First-principles data

compound & case & theory & remark & result \\
\hline
MeOH adsorbed on AlN(0001), with OH on three in four of the top Al atoms and H2O on the rest & non-dissociative adsorption, θ = 1.00 nm⁻² & r2SCAN+rVV10 & the slab has an unscreened polarization field; the surface is metastable, as it has a lower form & Bader net charge on the adsorbed molecule or its fragments 0.02 e; vacuum level shift ΔE$_{vac}$ due to adsorption -0.25 eV \\
the reaction NH3* → NH2* + H* on Mo(321) precovered with 7.2 Br per nm² & 1.11 nm² cell & RPBE//rev-vdW-DF2 & any barrier to entering the layer is left out & apparent activation energy relative to the gas-phase reactant 0.61 eV \\